Calculated properties

We ran LDA+U on tetragonal LuMn2Si2 (space group I4/mmm, No. 139) and found that its volume is 14 Å³/atom.
When trigonal ordered Hf0.5Zr0.5Se1.5Te0.5 (space group P3m1, No. 156) is calculated with rVV10, the volume is 27 Å³/atom.
We ran r2SCAN+rVV10 on hexagonal FrMnCl3 (space group P63/mmc, No. 194) (remark: not the ground state) and found that its volume is 29 Å³/atom.
We ran PET-OMat-S (machine-learned potential) on hexagonal SrZnAg (space group P-6m2, No. 187) and found that its volume is 27 Å³/atom.
We ran HSE06 on rhombohedral RbLi2SbBr6 (space group R-3, No. 148) ((0001)-plane biaxial strain: +0.8%) and found that its volume is 35 Å³/atom.
When PtNiCuAl3 (space group P3m1) (-2.4% uniaxial strain along [1-100]) is calculated with r2SCAN+rVV10, the volume is 13 Å³/atom.
When monoclinic CaSnP2O8 (space group C2/m, No. 12) is calculated with HSE06, the volume is 13 Å³/atom.
When rhombohedral Mg2Cu3As (space group R-3m, No. 166) is calculated with r2SCAN-L, the volume is 15 Å³/atom.